1. monoclinic NbTi$_2$Se$_6$ [No. 12]: rVV10 density of states within about 0.4 eV of the Fermi level 0.504 states/eV per atom
2. tetragonal Mn$_6$Co$_2$Al$_7$Ge [No. 99], large pair separation: r2SCAN+rVV10 density of states within about 0.4 eV of the Fermi level 0.456 states/eV per atom, spin polarisation near the Fermi level -21.37 %, net spin moment of the cell 31.7 μB, largest spin moment on one atom 2.905 μB
3. orthorhombic TiIrSi [No. 62], Co on the Ti site (CoTi), 1 out of 8: HSEsol (remark: doubtful: the cells may be in different spin or electronic states, so their differences needn't come from the stated change) density of states within about 0.4 eV of the Fermi level 0.319 states/eV per atom
4. SnTe2 [P63mc], Al substituting for Sn, 1 in 8: DFT (LDA) density of states within about 0.4 eV of the Fermi level 0.549 states/eV per atom